First-principles data

formula & space group & system & method & remark & result \\
\hline
LaNiCu2 & R3m & - & r2SCAN+rVV10 & - & heat of formation -0.17 eV atom⁻¹ \\
monoclinic indium bismuth selenide In3BiSe(100) slab & P21/m, No. 11 & 13.0 Å thick layer & r2SCAN meta-GGA & doubtful: it includes the strain energy of another functional's geometry & surface energy σ 0.41 J m-2 \\
monoclinic calcium rhodium fluoride Ca2RhF8(001) slab & C2/m, No. 12 & 4.2 Å thick layer & HSE06 hybrid DFT & - & net magnetic moment μ 0.09 Bohr magnetons per atom \\
rhombohedral CdIn4As4Se & R3m, No. 160 & S dopant on an As site (site 1 of 4), substitution level 1/16 & r2SCAN meta-GGA & doubtful & substitution energy E_sub -0.20 eV \\
Mg2Rh5B4 & Fmmm & - & r2SCAN+SOC & - & density of states within about 0.4 eV of the Fermi energy 0.291 states/eV per atom \\
tetragonal strontium platinum gold nitride Sr2PtAuN & P4/mmm, No. 123 & - & vdW-DF3-opt1 & - & density of states within about 0.4 eV of the Fermi energy 0.449 states/eV per atom \\
A15 Nb3Sn & - & Co dopant on a Sn site, substitution level 1/8 & r2SCAN+rVV10 & - & density of states within about 0.4 eV of the Fermi energy 1.064 states/eV per atom \\
rhombohedral scandium indium gallium nitride ScIn3GaN5(11-20) slab & R3m, No. 160 & 5.2 Å thick layer & r2SCAN meta-GGA & - & E_vac − E_CBM 3.99 eV \\
Cu2NiAu3Ag3In6 & R3 & - & GAM & doubtful: it includes the strain energy of another functional's geometry & formation energy referenced to the P3m1 phases of NiAuAgIn2 and CuAuAgIn2 -3.611 meV/atom \\
orthorhombic TiGeO4 & Pmmm, No. 47 & - & HSE06 hybrid DFT & - & lattice parameter a 2.895 angstrom; b-axis lattice constant 6.378 angstrom; c 6.381 angstrom \\
monoclinic strontium calcium sulfide SrCa4S5 & C2/m, No. 12 & - & DFT-LDA & - & theoretical minimum direct band gap 2.743 eV \\
trigonal platinum nickel germanide Pt3Ni4Ge4 & P3m1, No. 156 & neutral vacant Ni site (next to 6 Ge, 3 Ni and 4 Pt), calculated in a cell of 33 atoms & HSE06 hybrid DFT & - & density of states within about 0.4 eV of the Fermi energy 0.308 states/eV per atom \\
Hg4SSe3 & Amm2 & - & LAK & - & theoretical bandgap 0.00 eV \\
tetragonal copper phosphide Cu8P & I4/mmm, No. 139 & - & HSE06 hybrid DFT & doubtful: it includes the strain energy of another functional's geometry & heat of formation 0.00 eV atom⁻¹ \\
orthorhombic intermetallic TiMoNi2Al4 & Pmm2, No. 25 & neutral Ni antisite on the Al site (next to 6 Al, 4 Mo and 2 Ni), calculated in a cell of 32 atoms & r2SCAN meta-GGA & - & density of states within about 0.4 eV of the Fermi energy 0.606 states/eV per atom; spin polarisation in the vicinity of the Fermi level 8.06 %; total magnetic moment per cell 2.134 Bohr magnetons; maximum local spin moment 0.425 Bohr magnetons \\
CsCr5S8 & C2/m & Cl substituting for S (site 1 of 4), 6.25% Cl & r2SCAN+rVV10 & not the ground state & theoretical widest gap in the density of states around EF 0.634 eV; theoretical E_LUMO − E_HOMO 0.000 eV \\